According to PBEsol, BiTe<sub>2</sub> in P-3m1, #164 has a formation energy of -0.10 eV per atom.
According to r2SCAN+rVV10, Lu<sub>2</sub>SnSe<sub>4</sub> in Fd-3m, #227 has a formation energy of -1.54 eV per atom.
At the r2SCAN level, Li<sub>2</sub>MgPt<sub>2</sub>Al<sub>3</sub> in P-4m2, #115 shows a formation energy of -0.84 eV per atom.
At the r2SCAN level, CsLiWO4 in P63 shows a formation energy of -2.42 eV per atom.